According to DFT (r2SCAN), ScTiPbN (P-6m2) has an enthalpy of formation of -1.18 eV/atom. At the DFT (r2SCAN) level, NaInSnTe₄ (I-4) shows an enthalpy of formation of -0.50 eV/atom. According to DFT (r2SCAN), Mg₂TiHg (P4/mmm) has an enthalpy of formation of -0.05 eV/atom. At the DFT-PBEsol level, TlInF₆ (R-3) shows an enthalpy of formation of -2.13 eV/atom. According to AM05, Mg₂MnAs₂O₈ (P-1) (remark: doubtful: it includes the strain energy of another functional's geometry) has an enthalpy of formation of -1.63 eV/atom. According to hybrid DFT (HSE06), MgMnCuPt (F-43m) (remark: not the ground state) has an enthalpy of formation of -0.52 eV/atom. At the BEEF-vdW level, Sc4AgNi2Li (R-3m) shows an enthalpy of formation of -0.26 eV/atom. At the DFT (r2SCAN) level, Ni₆In₂SnSb (P-6m2) shows an enthalpy of formation of -0.12 eV/atom.